Simulation summary

| Compound | Symmetry | Method | DOS within ~0.2 eV of EF [states/eV per atom] |
|---|---|---|---|
| CaCu3Si2 | P6/mmm | LDA | 0.368 |